pristine Al(111), surface Al atom (bonded to 9 Al, and to N of the adsorbate; 0.1 Å above the adsorbate-free surface's top heavy atom; one of 2 alike) beside the adsorbed product of the step NH3 → NH2* + H* (NH3 dissociates at a bond to H), θ = 0.91 nm⁻² / RPBE ΔSCF on r²SCAN+rVV10 geometries (remark: its lab check passed, but had no case like this; the product may have lower forms) / Al 2p3/2 core-level binding energy (CLBE, Fermi-level reference, aligned to one measured peak) 73.05 eV / Al 2p3/2 binding energy shift relative to the substrate peak 0.41 eV